{"compound": "wurtzite AlN", "space_group": "P63mc", "system": "B on Al's site next to Y on Al's site, charge -1, spin 1/2, about Cs symmetry, nucleus: N with 1 B at 1.59 Å and 3 Al at 1.91 to 1.92 Å, 1.59 Å from the atom with the most spin, mean of 2 alike", "method": "DD-PBE0 on HSE06 geometries", "¹⁴N isotropic hyperfine coupling constant [MHz]": 13.9, "¹⁴N dipolar HFCC A_dip (A∥ = A_iso + 2A_dip) [MHz]": 1.91, "¹⁴N nuclear quadrupole coupling constant [MHz]": 1.44, "net unpaired spin inside the atomic Voronoi polyhedron [electrons]": 0.045}